- lead titanium oxide PbTiO₃ (R3̄): r2SCAN+U+rVV10 calculated direct gap Eg^dir 2.90 eV
- ordered ScSiTe₁.₅SeS₀.₅ (P1): HSE06 calculated direct gap Eg^dir 1.89 eV, calculated Eg (with SOC) 1.51 eV
- K₉Ti₅ON₉ (Ima2): r2SCANh calculated direct gap Eg^dir 2.93 eV, mass per unit volume 2.72 g/cm3, decomposition energy ΔEd (compound minus competing phases) 2 meV per atom
- Sc₃TiRh₄SbTe₃ (P4̄3m): HSE06 calculated direct gap Eg^dir 1.49 eV, calculated Eg (with SOC) 1.16 eV
- SrMg4Te5 (P213): HSE06 calculated direct gap Eg^dir 3.09 eV
- magnesium gallium tin nitride MgGa₂SnN₄ (I4̄2m): HSE06 calculated direct gap Eg^dir 2.44 eV, calculated Eg (with SOC) 2.43 eV, mass per unit volume 5.61 g/cm3, decomposition energy ΔEd (compound minus competing phases) 46 meV per atom
- CdGaON (Pca21): HSE06 calculated direct gap Eg^dir 1.67 eV, calculated Eg (with SOC) 1.66 eV, mass per unit volume 6.56 g/cm3, decomposition energy ΔEd (compound minus competing phases) 114 meV per atom
- Cs3RbPtTe (Pmn21): HSE06 calculated direct gap Eg^dir 2.67 eV
- tetragonal spinel MgMn₂O₄: HSE06 calculated direct gap Eg^dir 3.33 eV
- KCa₆O₆(O₂) (P2₁/m): r²SCAN calculated direct gap Eg^dir 0.32 eV
- Bi2Zr6O15 (Pc): HSE06 calculated direct gap Eg^dir 3.55 eV
- scandium sulfide ScS₂ (Immm): HSE06 calculated direct gap Eg^dir 1.51 eV